We ran HSE06 on r2SCAN geometries on an O atom (neighbours Ga at 1.85 Å (which has 4 O), Zn at 2.06 Å (5 O), In at 2.18 Å (5 O); 1.74 Å from the defect) at an O vacancy (charge +2; the missing O was bonded to 2 In and 2 Zn; nearest metals In at 2.0 Å, Zn at 2.5 Å, In at 2.6 Å, Zn at 3.1 Å and Zn at 3.3 Å) in reduced-density amorphous InGaZnO4 (ρ = 5.53 g cm⁻³) (remark: such values missed their lab check; a learned potential made the glass; includes a lasting rearrangement of the glass) and found that its quadrupole coupling C_Q of ¹⁷O is -4.36 MHz and its field-gradient asymmetry η is 0.53.
We ran DFT (r2SCAN) on an O atom (bonded to 1 In, 1 Ga and 2 Zn; 2.62 Å from the defect) at interstitial H (charge -1; as H on metal; nearest metals Zn at 1.6 Å, Zn at 1.7 Å, Zn at 2.9 Å, Ga at 3.2 Å and In at 3.5 Å) in amorphous mixed oxide of indium, gallium and zinc in the atomic proportions 1:1:4 (remark: such values missed their lab check; a learned potential made the glass; usually not the lowest form at this charge; includes a lasting rearrangement of the glass; the sign means little, as η is near 1) and found that its quadrupole coupling C_Q of ¹⁷O is -2.60 MHz and its field-gradient asymmetry η is 0.91.
When an isolated system of one neutral lithium atom and one neutral calcium atom (lowest electronic state found, unrestricted calculation) is calculated with scalar-relativistic r2SCAN, the expectation value of S² (0.7 Å apart) is 3.75, the expectation value of S² (0.8 Å apart) is 0.76, the expectation value of S² (0.9 Å apart) is 0.76, the expectation value of S² (1 Å apart) is 0.77, the expectation value of S² (1.1 Å apart) is 3.75 and the expectation value of S² (1.2 Å apart) is 3.75.
We ran r2SCAN+rVV10 on a surface O atom (bonded to H and Zn, and to B of the adsorbate; 0.7 Å above the adsorbate-free surface's top heavy atom) beside reacted BCl3 (split into BCl (on O) and 2 × Cl (on Zn)) on (0001)-oriented wurtzite-phase ZnO, surface-hydroxylated to 5.6 bridging OH groups/nm² (adsorbed at an areal density of 0.92/nm²) (remark: the slab has an unscreened polarization field; other products may be lower) and found that its bond length O-H is 0.96 Å, its bond length O-Zn is 2.12 Å and its bond length O-B (to the adsorbate) is 1.42 Å.
We ran scalar-relativistic r2SCAN on an isolated system of one neutral arsenic atom and one neutral hafnium atom (lowest electronic state found, unrestricted calculation) and found that its expectation value of S² (0.8 Å apart) is 0.75, its expectation value of S² (0.9 Å apart) is 3.76, its expectation value of S² (1 Å apart) is 3.76, its expectation value of S² (1.1 Å apart) is 3.76, its expectation value of S² (1.2 Å apart) is 3.76 and its expectation value of S² (1.3 Å apart) is 1.07.
When a surface Ru atom (bonded to 9 Ru, and to O of the adsorbate; level with the adsorbate-free surface's top heavy atom) beside intact adsorbed MeOH on Ru(0001) (clean surface) (adsorbed at an areal density of 0.99/nm²) is calculated with r2SCAN+rVV10, the shortest bond length Ru-Ru is 2.60 Å, the longest bond length Ru-Ru is 2.73 Å and the bond length Ru-O (to the adsorbate) is 2.24 Å.
When the gas-phase reaction PH2(NMe2) → PH3 + MeN=CH2 is calculated with CCSD(T)//PBE0-D3(BJ) (remark: not checked against measurements), the activation enthalpy at 298 K (one step) is 307.7 kJ/mol.
When one Ni atom on suspended single-layer 1T-TiS2 with a closest-spaced pair of V_S, one per face (at the energy maximum along the penetration reaction coordinate) is calculated with r2SCAN+rVV10 (remark: the spin state depends on the k-mesh), the Hirshfeld moment of Ni is 0.03 μB and the net spin moment is 4 μB.
When one Ta adatom on free-standing monolayer h-BN with a Stone-Wales defect (adsorption site on approach from below) is calculated with r2SCAN+rVV10 (remark: the atom heals the defect), the Bader charge of Ta is 0.76 e, the Hirshfeld moment of Ta is 2.56 μB, the net spin moment is 3 μB, the shortest Ta-N distance is 2.19 Å and the shortest Ta-B distance is 2.25 Å.
When yttrium-doped HfO2 in the polar Pca2_1 phase, Y on 6.25% of cation sites with compensating V_O on 1.56% of O sites (biaxially strained (+3%) (001) film, one Hf30Y2O63 special quasi-random supercell, monodomain state, direction 1 the long axis and direction 3 the polar axis, with P measured from fluorite) is calculated with DFT (PBEsol) (remark: not checked against measurements), the piezoelectric constant e33 is -2.51 C/m², the piezoelectric constant e31 is -4.24 C/m², the piezoelectric constant e32 is -2.31 C/m², the piezoelectric constant e15 is -0.84 C/m² and the piezoelectric constant e24 is 0.24 C/m².
When the etch step *InCl2 + Cl2(g) → *InCl2-Cl + Cl (on 1 As and 1 In) (Cl2 splitting its Cl-Cl bond; once the site has reacted with 2 Cl2) on In0.5Ga0.5As (110) surface, no adsorbates (lateral cell area of 1.46 nm²) is calculated with rev-vdW-DF2//r2SCAN+rVV10 (remark: not checked against measurements; a surface atom is also pulled from its site; the alloy is an ordered stand-in; the reacting atom has left the lattice), the reaction energy (from the separated reactants to the product) is -1.82 eV.
When Pt at an interstitial site in 4H-SiC (total magnetization (μB): 0 for q = +2, 1 for q = +1) is calculated with hybrid DFT (HSE06), the mass-weighted displacement ΔQ between the charge states (+2/+1) is 3.16 amu^½ Å and the largest displacement of an atom between the charge states (+2/+1) is 0.39 Å.
When the reaction Si-C + H2O → Si-OH + H-C of one molecule with one Si-C bond in hydrogenated amorphous silicon carbide (SiC:H) with 42% H (modelled as Si40C44H60) (at one 1.9 Å bond picked for a low transition state, with the attacked Si bonded to 4 C, and the leaving C to 4 Si at angles of 86°, 121° and 122° to the bond, at the transition state) is calculated with r2SCAN+rVV10 (remark: the glass is a bond-switching model), the imaginary wavenumber with the rest of the glass held still is 760 cm-1, the distance from the attacked Si to the leaving C is 2.13 Å, the distance from the attacked Si to the molecule's O is 1.96 Å, the distance from the molecule's O to the transferred H is 1.27 Å and the distance from the leaving C to the transferred H is 1.28 Å.
We ran scalar-relativistic LDA on an isolated pair of neutral Ca and Au atoms (lowest electronic state found, relative to the separate atoms) (remark: not checked against measurements) and found that its interaction energy (0.7 Å apart) is 688.5 eV, its interaction energy (0.8 Å apart) is 404.9 eV, its interaction energy (0.9 Å apart) is 245.5 eV, its interaction energy (1 Å apart) is 153.1 eV, its interaction energy (1.1 Å apart) is 97.09 eV and its interaction energy (1.2 Å apart) is 61.83 eV.
We ran DFT (r2SCAN) on missing O atom near the interface of amorphous HfO2 with amorphous In3GaZn2O8 (2.9 Å into the amorphous In3GaZn2O8 from interface 1, total charge 0, reaction: the O vacancy + H2 → 2 H on its cations) (remark: one path at one site in one model; the reactants have a lower arrangement; not checked against measurements) and found that its forward barrier is 1.11 eV and its reaction energy (final less initial state) is -0.04 eV.
When a Zn atom (neighbours O at 1.92, 1.99, 2.07 and 2.21 Å; H at 1.68 Å; nearest metal Zn at 2.77 Å; 1.68 Å from the defect) at interstitial H (charge -1; as H on metal; nearest metals Zn at 1.7 Å, In at 1.7 Å, Zn at 2.5 Å, In at 3.1 Å and In at 3.3 Å) in amorphous mixed oxide of indium, gallium and zinc in the atomic proportions 5:1:3 is calculated with LAK on r2SCAN geometries (remark: such values missed their lab check; a learned potential made the glass; usually not the lowest form at this charge), the quadrupole coupling C_Q of ⁶⁷Zn is 25.6 MHz and the field-gradient asymmetry η is 0.47.
When AlHF2 adsorbed on Rh(111) is calculated with RPBE//rev-vdW-DF2 (remark: the same calculation in rev-vdW-DF2 missed its lab check; a bond is so stretched that an adsorbate may be little more than its pieces), the adsorption energy (negative if bound) is -1.72 eV and the formation energy (against Al(s), HF(g) and H2(g)) is -3.80 eV.
When the aqueous cleavage of the Hf-O bond of Hf(OH)3-OTi(OH)3 (a cluster model of doped or mixed HfO2) by HF with H3O⁺ (3 additional explicit water molecules, 1 M preassociated etchant, incoming ligand binds to the metal first) is calculated with ωB97M-V/C-PCM//B3LYP-D4 (remark: this method missed its lab check; includes the metal's uptake of water; the metal may hold too few waters; forms with a further bridge, which can be much lower, were left out), the Gibbs energy of the reactant complex relative to the separated reactants (25 °C) is -118.3 kJ/mol, the Gibbs energy of the first transition state relative to the separated reactants (Hf-F forms, 25 °C) is -70.9 kJ/mol, the Gibbs energy of the first intermediate relative to the separated reactants (with the bond whole and a new group other than water on the metal, 25 °C) is -151.8 kJ/mol, the Gibbs energy of the second intermediate relative to the separated reactants (with the bond whole and a new group other than water on the metal, 25 °C) is -93.7 kJ/mol and the Gibbs energy of the product complex relative to the separated reactants (25 °C) is -103.2 kJ/mol.
We ran ωB97X-D3(BJ) (ωB97X-V for some structures) on the gas-phase reaction Ru(C2H5)Cp(CO)2 + Si(OH)4 → Ru(OSi(OH)3)(C2H5)(CO)2 + CpH (second reactant: a molecular model of a silanol, in a model with no Si-H; surface modeled: silica) (remark: the new group bends back onto the metal, which a surface may not allow) and found that its reaction entropy at 298 K and 1 bar is -1.0 J/(mol K) and its zero-point contribution to the reaction enthalpy is -1.9 kJ/mol.
When Al(CH3)Cl* dissociation into AlCl* and CH3* on Co(0001) is calculated with rev-vdW-DF2 (remark: this method missed its lab check; no saddle, as the path falls straight to the products), the energy of the proposed path's top above the adsorbed reactant is 0.19 eV.
When V_O with added N near the a-Al2O3/a-InGaZn4O7 interface (0.2 Å into the a-InGaZn4O7 from interface 2) is calculated with DFT (r2SCAN) (remark: one site in one model; not checked against measurements), the binding energy (positive if bound) relative to a free N atom (charge +1 before and after) is 2.92 eV and the binding energy (positive if bound) relative to a free N atom (charge 0 before and after) is 4.39 eV.
When O adsorbed on clean diamond C(100)-2×1 with unbuckled dimers, 23.7 atoms/nm² (lateral cell area of 1.01 nm²) is calculated with r2SCAN+rVV10 (remark: a rebuilt layer, which a real surface needn't reach; r2SCAN+rVV10's magnetism here may be an artefact; this method missed its lab check on level shifts), the shift of the vacuum level from the unmodified surface (against the potential deep in the slab) is 3.34 eV.
We ran RPBE//rev-vdW-DF2 on the reaction MoOI4* → MoI4* + O* on Si-terminated Mo3Si(110) and found that its activation barrier from the adsorbed reactant is 0.52 eV and its energy of the transition state relative to the gas-phase reactant is -1.68 eV.
When an isolated system of one neutral sulfur atom and one neutral hafnium atom (CM-frame energies, classical scattering off the repulsive wall of the lowest electronic state found) is calculated with scalar-relativistic ωB97M-V (remark: not checked against measurements), the momentum-transfer cross section (at 100 eV) is 4.05 Å², the momentum-transfer cross section (at 300 eV) is 2.49 Å², the momentum-transfer cross section (at 1000 eV) is 1.30 Å² and the momentum-transfer cross section (at 3000 eV) is 0.673 Å².